Calculated properties

Compound  Space group  Case  Functional  Result
ZnSbP  I2_12_12_1, no. 24  at the lattice parameters of ZnAsP  vdW-DF3-opt2  electronic density of states near the Fermi level (within about 0.2 eV) 0.010 states/eV per atom
WMnNiAl  F-43m, no. 216  +3% shear deformation between [001] and [110]  hybrid DFT (HSE06)  electronic density of states near the Fermi level (within about 0.2 eV) 0.629 states/eV per atom; average band velocity magnitude at E_F 4.170 10⁵ m/s; strain-induced change in total energy 5.062 meV atom⁻¹; τ_shear 4.262 GPa
ScTiRh  P4/nmm, no. 129  at the lattice parameters of ScTiCu  r2SCAN+SOC  electronic density of states near the Fermi level (within about 0.2 eV) 0.927 states/eV per atom
V2NbSb  Ama2, no. 40  at the lattice parameters of Ti2NbSb  LAK  electronic density of states near the Fermi level (within about 0.2 eV) 0.519 states/eV per atom
AuGaTe2  P1, no. 1  -  vdW-DF-cx  electronic density of states near the Fermi level (within about 0.2 eV) 0.204 states/eV per atom; average band velocity magnitude at E_F 3.134 10⁵ m/s
PbO2  C2/m  +3% uniaxial strain along [010]  r2SCAN-L  electronic density of states near the Fermi level (within about 0.2 eV) 0.192 states/eV per atom
V2Sn  I4/mmm, no. 139  biaxially strained by +2% in the (100) plane, cell otherwise fixed  r2SCAN+SOC  electronic density of states near the Fermi level (within about 0.2 eV) 0.639 states/eV per atom; average band velocity magnitude at E_F 3.315 10⁵ m/s; strain-induced change in total energy 13.06 meV atom⁻¹; half-trace of the in-plane stress tensor (compression negative) 6.363 GPa
MgLaAgSi2  I-4m2, no. 119  -  hybrid DFT (HSE06)  electronic density of states near the Fermi level (within about 0.2 eV) 0.331 states/eV per atom